Computed values

DFT (PBEsol) run on MgVRh2 (Fm-3m, No. 225) finished: bulk modulus K = 192 GPa